Calculated properties

Within G0W0@ωB97X-D3(BJ)//ωB97X-D3(BJ), gaseous Fe(CO)3(NH3) (name: amminetricarbonyliron) (remark: not checked against measurements) is found to have a binding energy of occupied level 13 counted down from the HOMO, degenerate levels counted once of 18.0 eV, a binding energy of occupied level 14 counted down from the HOMO, degenerate levels counted once of 18.4 eV, a binding energy of occupied level 15 counted down from the HOMO, degenerate levels counted once of 18.4 eV, a binding energy of occupied level 16 counted down from the HOMO, degenerate levels counted once of 29.6 eV and a binding energy of occupied level 17 counted down from the HOMO, degenerate levels counted once of 33.8 eV.
Within G0W0@ωB97X-D3(BJ)//ωB97X-D3(BJ), gaseous Mo(EtCp)2 (name: bis(ethylcyclopentadienyl)molybdenum) (remark: not checked against measurements) is found to have a binding energy of occupied level 13 counted down from the HOMO, degenerate levels counted once of 12.9 eV, a binding energy of occupied level 14 counted down from the HOMO, degenerate levels counted once of 12.9 eV, a binding energy of occupied level 15 counted down from the HOMO, degenerate levels counted once of 13.4 eV, a binding energy of occupied level 16 counted down from the HOMO, degenerate levels counted once of 13.5 eV, a binding energy of occupied level 17 counted down from the HOMO, degenerate levels counted once of 13.6 eV and a binding energy of occupied level 18 counted down from the HOMO, degenerate levels counted once of 14.4 eV.
gaseous MoCp(OH) (name: (cyclopentadienyl)(hydroxo)molybdenum) was studied in G0W0@ωB97X-D3(BJ)//ωB97X-D3(BJ) (remark: not checked against measurements), where its binding energy of occupied level 13 counted down from the HOMO, degenerate levels counted once equals 22.6 eV, its binding energy of occupied level 14 counted down from the HOMO, degenerate levels counted once equals 26.9 eV and its binding energy of occupied level 15 counted down from the HOMO, degenerate levels counted once equals 29.3 eV.
gaseous NtBu (name: tert-butylnitrene) was studied in G0W0@ωB97X-D3(BJ)//ωB97X-D3(BJ) (remark: not checked against measurements), where its binding energy of occupied level 13 counted down from the HOMO, degenerate levels counted once equals 22.5 eV, its binding energy of occupied level 14 counted down from the HOMO, degenerate levels counted once equals 22.8 eV, its binding energy of occupied level 15 counted down from the HOMO, degenerate levels counted once equals 24.0 eV, its binding energy of occupied level 16 counted down from the HOMO, degenerate levels counted once equals 27.0 eV and its binding energy of occupied level 17 counted down from the HOMO, degenerate levels counted once equals 28.1 eV.
gaseous FeCl2(CO)3 (name: tricarbonyldichloroiron) was studied in G0W0@ωB97X-D3(BJ)//ωB97X-D3(BJ) (remark: not checked against measurements; a ground state's spin is unsure), where its binding energy of occupied level 13 counted down from the HOMO, degenerate levels counted once equals 13.7 eV, its binding energy of occupied level 14 counted down from the HOMO, degenerate levels counted once equals 14.3 eV, its binding energy of occupied level 15 counted down from the HOMO, degenerate levels counted once equals 15.5 eV, its binding energy of occupied level 16 counted down from the HOMO, degenerate levels counted once equals 16.1 eV, its binding energy of occupied level 17 counted down from the HOMO, degenerate levels counted once equals 16.8 eV and its binding energy of occupied level 18 counted down from the HOMO, degenerate levels counted once equals 17.2 eV.
gaseous ZrF2(OH) (name: difluoro(hydroxo)zirconium) was studied in G0W0@ωB97X-D3(BJ)//ωB97X-D3(BJ) (remark: not checked against measurements), where its binding energy of occupied level 13 counted down from the HOMO, degenerate levels counted once equals 39.3 eV.
Within G0W0@ωB97X-D3(BJ)//ωB97X-D3(BJ), gaseous SiMe(NEt2) (name: (diethylamido)(methyl)silicon) is found to have a binding energy of occupied level 13 counted down from the HOMO, degenerate levels counted once of 19.5 eV.
Within G0W0@ωB97X-D3(BJ)//ωB97X-D3(BJ), gaseous Cr(C2Me2)(CO)4 (name: (2-butyne)tetracarbonylchromium) (remark: not checked against measurements) is found to have a binding energy of occupied level 13 counted down from the HOMO, degenerate levels counted once of 15.3 eV, a binding energy of occupied level 14 counted down from the HOMO, degenerate levels counted once of 15.4 eV, a binding energy of occupied level 15 counted down from the HOMO, degenerate levels counted once of 15.9 eV, a binding energy of occupied level 16 counted down from the HOMO, degenerate levels counted once of 16.4 eV, a binding energy of occupied level 17 counted down from the HOMO, degenerate levels counted once of 16.7 eV and a binding energy of occupied level 18 counted down from the HOMO, degenerate levels counted once of 18.5 eV.
Within G0W0@ωB97X-D3(BJ)//ωB97X-D3(BJ), gaseous WHCl4 (name: tetrachlorohydridotungsten) (remark: not checked against measurements) is found to have a binding energy of occupied level 13 counted down from the HOMO, degenerate levels counted once of 15.1 eV, a binding energy of occupied level 14 counted down from the HOMO, degenerate levels counted once of 24.9 eV, a binding energy of occupied level 15 counted down from the HOMO, degenerate levels counted once of 25.4 eV and a binding energy of occupied level 16 counted down from the HOMO, degenerate levels counted once of 26.0 eV.
Within G0W0@ωB97X-D3(BJ)//ωB97X-D3(BJ), gaseous SeH(OiPr) (name: hydrido(isopropoxo)selenium) (remark: not checked against measurements) is found to have a binding energy of occupied level 13 counted down from the HOMO, degenerate levels counted once of 22.2 eV, a binding energy of occupied level 14 counted down from the HOMO, degenerate levels counted once of 22.6 eV, a binding energy of occupied level 15 counted down from the HOMO, degenerate levels counted once of 24.9 eV and a binding energy of occupied level 16 counted down from the HOMO, degenerate levels counted once of 31.2 eV.
Within G0W0@ωB97X-D3(BJ)//ωB97X-D3(BJ), gaseous Si(NHtBu)2 (name: bis(tert-butylamido)silicon) is found to have a binding energy of occupied level 13 counted down from the HOMO, degenerate levels counted once of 14.8 eV, a binding energy of occupied level 14 counted down from the HOMO, degenerate levels counted once of 15.3 eV, a binding energy of occupied level 15 counted down from the HOMO, degenerate levels counted once of 16.1 eV, a binding energy of occupied level 16 counted down from the HOMO, degenerate levels counted once of 17.0 eV, a binding energy of occupied level 17 counted down from the HOMO, degenerate levels counted once of 18.1 eV and a binding energy of occupied level 18 counted down from the HOMO, degenerate levels counted once of 18.8 eV.
gaseous BBrI (name: bromoiodoboron) was studied in G0W0@ωB97X-D3(BJ)//ωB97X-D3(BJ) (remark: not checked against measurements), where its binding energy of occupied level 13 counted down from the HOMO, degenerate levels counted once equals 25.2 eV.